First-principles data

Measurements on the (111) surface of BaF2 (Fm-3m) find a surface energy of 0.28 J/m² ((111) face, extrapolated to 0 K, cleavage or contact angle). When the cubic barium difluoride(111) surface (Fm-3m, no. 225) (7.2 Å thick) is calculated with PET-MAD-S 1.6 (machine-learned potential), the surface formation energy is 0.4 J m-2. As measured, Ag (Fm-3m) has a mean surface energy of 1.1 J/m² (at the melting point). We ran PBE+D2 on the 4H-metallic silver(0001) surface (16.3 Å thick) (remark: doubtful: it includes the strain energy of another functional's geometry) and found that its surface formation energy is 1.4 J m-2. We ran PET-OMAD-S+D3(BJ) (machine-learned potential) on the rhombohedral In₅P₄Sb(11-20) surface (R3m, no. 160) (8.5 Å thick) and found that its surface formation energy is 0.8 J m-2. When the rhombohedral ZrTiC₂(11-20) surface (R-3m, no. 166) (6.4 Å thick) is calculated with r2SCAN meta-GGA (remark: doubtful: it includes the strain energy of another functional's geometry), the surface formation energy is 3.3 J m-2. We ran GGA-PBEsol on the tetragonal CaNi₂P₂(100) surface (I4/mmm, no. 139) (3.9 Å thick) and found that its surface formation energy is 1.3 J m-2. We ran PET-OMAD-S (machine-learned potential) on the rhombohedral SrCaSTe(11-20) surface (R3m, no. 160) (4.4 Å thick) and found that its surface formation energy is 0.6 J m-2. We ran MS2 on the rock-salt rubidium chloride(001) surface (Fm-3m, no. 225) (6.7 Å thick) (remark: doubtful: it includes the strain energy of another functional's geometry) and found that its surface formation energy is 0.1 J m-2. When the hexagonal trilithium bismuthide(0001) surface (P6₃/mmc, no. 194) (8.5 Å thick) is calculated with SCAN (remark: doubtful: it includes the strain energy of another functional's geometry), the surface formation energy is 0.4 J m-2. We ran DFT-LDA on the tetragonal HfCuGe(001) surface (I4/mmm, no. 139) (13.3 Å thick) (remark: doubtful: it includes the strain energy of another functional's geometry) and found that its surface formation energy is 2.1 J m-2. When the (100) surface of Co2HfSi2 (I4/mmm) (3.7 Å film) is calculated with optB86b-vdW (remark: doubtful: it includes the strain energy of another functional's geometry), the surface formation energy is 2.6 J m-2. When the tetragonal LaSbTe(100) surface (P4/nmm, no. 129) (4.4 Å thick) is calculated with DFT-LDA (remark: doubtful: it includes the strain energy of another functional's geometry), the surface formation energy is 0.7 J m-2. When the orthorhombic TaNb₂CN₂(010) surface (Imm2, no. 44) (6.6 Å thick) is calculated with PET-OMat-S (machine-learned potential), the surface formation energy is 1.1 J m-2. When the cubic LiAgTe(110) surface (F-43m, no. 216) (6.9 Å thick) is calculated with CHGNet 0.3.0+D3(BJ) (machine-learned potential), the surface formation energy is 0.4 J m-2. When the (100) surface of Al5P3As2 (Imm2) (7.9 Å film) is calculated with RPBE (remark: doubtful: it includes the strain energy of another functional's geometry), the surface formation energy is 0.7 J m-2. We ran GGA-PBEsol on the monoclinic TaNbC₂(010) surface (C2/m, no. 12) (7.9 Å thick) and found that its surface formation energy is 3.6 J m-2. In the lab, GaAs (zinc-blende, F-43m) shows a surface energy of 0.86 J/m² ((110) face). We ran PET-OMAD-S (machine-learned potential) on the wurtzite gallium monoarsenide(10-10) surface (P6₃mc, no. 186) (3.5 Å thick) and found that its surface formation energy is 0.5 J m-2. When the trigonal platinum ditelluride(10-10) surface (P-3m1, no. 164) (7.0 Å thick) is calculated with r2SCAN+SOC (remark: doubtful: it includes the strain energy of another functional's geometry), the surface formation energy is 0.4 J m-2. When the trigonal CrFeTe₂(10-10) surface (P-3m1, no. 164) (13.9 Å thick) is calculated with SevenNet-l3i5 (machine-learned potential), the surface formation energy is 0.4 J m-2. When the rhombohedral Pb₄S₃Se(11-20) surface (R-3m, no. 166) (8.4 Å thick) is calculated with PET-MAD-S 1.6 (machine-learned potential), the surface formation energy is 0.3 J m-2. When the L12 Fe₃Pt(111) surface (Pm-3m, no. 221) (6.4 Å thick) is calculated with WC (remark: doubtful: it includes the strain energy of another functional's geometry), the surface formation energy is 2.2 J m-2. When the (11-20) surface of NaCrSe2 (R-3m) (5.7 Å film) is calculated with SevenNet-0 (machine-learned potential), the surface formation energy is 0.6 J m-2. We ran GGA-PBEsol on the (110) surface of zinc-blende BP (F-43m) (20.8 Å film) and found that its surface formation energy is 2.2 J m-2. When the orthorhombic Co₂NiCu₂(001) surface (Immm, no. 71) (18.6 Å thick) is calculated with GGA-PBEsol, the surface formation energy is 3.2 J m-2. When Ni (Fm-3m) is measured, the mean surface energy is 1.81 J/m² (at the melting point). We ran CHGNet 0.3.0 (machine-learned potential) on the (001) surface of Ni (Fm-3m) (10.4 Å film) and found that its surface formation energy is 2.0 J m-2. Experiment gives TiO2 (rutile, P42/mnm) a mean surface energy of 2.2 J/m² (surface enthalpy). When the (10-11) surface of TiO2 (P3221) (3.9 Å film) is calculated with r2SCAN+rVV10 (remark: doubtful: it includes the strain energy of another functional's geometry), the surface formation energy is 0.6 J m-2. We ran GGA-PBEsol on the (001) surface of beta-MoB (Cmcm) (9.2 Å film) and found that its surface formation energy is 3.8 J m-2. We ran r2SCAN meta-GGA on the orthorhombic hafnium(IV) oxide(001) surface (Pbca, no. 61) (10.1 Å thick) and found that its surface formation energy is 2.0 J m-2. We ran GGA-PBEsol on the NaCl-type cadmium(II) selenide(110) surface (12.0 Å thick) and found that its surface formation energy is 0.6 J m-2. We ran r2SCAN meta-GGA on the orthorhombic cadmium monoantimonide(001) surface (Pbca, no. 61) (4.4 Å thick) (remark: doubtful: it includes the strain energy of another functional's geometry) and found that its surface formation energy is 0.4 J m-2. We ran DFT-LDA on the cubic Sc₂PtZn(110) surface (Fm-3m, no. 225) (6.9 Å thick) (remark: doubtful: it includes the strain energy of another functional's geometry) and found that its surface formation energy is 1.5 J m-2. When the hexagonal LiCuS(11-20) surface (P6₃/mmc, no. 194) (9.7 Å thick) is calculated with SevenNet-0 (machine-learned potential), the surface formation energy is 0.4 J m-2. When the η2-AlCu(010) surface (8.0 Å thick) is calculated with DFT-LDA, the surface formation energy is 1.5 J m-2.